We ran r2SCAN+rVV10 on Ba2Se3S (Fmm2, No. 42) and found that its bulk modulus is 42 GPa.
When SnPd2Mg (P4/mmm, No. 123) is calculated with r2SCAN, from the optical spectrum, the plasma energy of the free electrons is 7.21 eV.
When Al11W2Nb2 (C2/m, No. 12) is calculated with GGA-PBE, the net moment is 0.00 μB per atom.
We ran DD-r2SCANH with spin-orbit coupling on W2PbBaO8 (I-4m2, No. 119) and found that its calculated band gap is 6.53 eV.
When m-hafnium(IV) oxide is calculated with HSE06 hybrid DFT, the calculated band gap is 5.68 eV. As measured, it has a band gap of 5.7 eV (monoclinic).
We ran PBE, from the Fermi surface on GaVRu2 (Cmcm, No. 63) and found that its mean plasma frequency is 1.57 eV.
When CaAsN (Pnma, No. 62) (temperature: 300) is calculated with Boltzmann equation in PET-MAD, on a structure that the potential relaxed and DFT didn't, the mean lattice thermal conductivity at 300 K by the Boltzmann equation in a learned potential is 2.81 W/(m K), the lattice thermal conductivity in its best direction at 300 K by the Boltzmann equation in a learned potential is 3.61 W/(m K), the lattice thermal conductivity in its worst direction at 300 K by the Boltzmann equation in a learned potential is 2.38 W/(m K), the ratio of the best direction's lattice thermal conductivity to the worst's at 300 K by the Boltzmann equation in a learned potential is 1.52, the mean lattice thermal conductivity with one isotope of each element at 300 K by the Boltzmann equation in a learned potential is 2.82 W/(m K) and the mean width of the phonons, as a share of their frequency, at 300 K by the Boltzmann equation in a learned potential is 3.3 %.
We ran r2SCAN meta-GGA on KLiBeO2 (C2/c) and found that its energy of formation is -2.19 eV per atom.
We ran HSE06 hybrid DFT on strontium monoxide (SrO) (P6_3/mmc, No. 194) and found that its calculated least direct gap is 4.95 eV. Measurements on SrO (NaCl structure, Fm-3m) find a smallest direct gap of 5.79 eV (2 K, at X).
We ran r2SCAN meta-GGA on PtSi2As2 (P21) and found that its volume is 18.4 Å³ per atom.
When Li2ZnAl2O5 (P21) is calculated with GGA-PBEsol, the volume is 10.4 Å³ per atom.
When SnHg3F6 (Pbca, No. 61) is calculated with a learned potential, on a structure that the potential relaxed and DFT didn't, the volume by a learned potential, on a structure that it relaxed and DFT didn't is 19.97 Å³ per atom, the formation energy by a learned potential, on a structure that it relaxed and DFT didn't is -1.817 eV per atom and the energy above rivals by a learned potential, on a structure that it relaxed and DFT didn't is 41 meV per atom.
We ran r2SCAN+rVV10, averaged at 300 K on Si7AsH7 (Pm, No. 6) and found that its mean hole mass is 0.49 mₑ.
When Y2Se3Br (Immm, No. 71) is calculated with r2SCAN meta-GGA (remark: or more), the electron mass in the heaviest direction is 50 mₑ and the hole mass in the heaviest direction is 50 mₑ.
We ran r2SCAN meta-GGA on Li3KP (P-3m1, No. 164) and found that its net moment is 0.00 μB per atom.
When Pb3Cs5F11 (Ima2, No. 46) is calculated with r2SCAN meta-GGA, the largest longitudinal piezoelectric stress coefficient is 0.48 C/m², the largest coupling of a longitudinal thickness vibration is 5.3 % and the largest transverse coefficient e31,f of a clamped film is 0.56 C/m².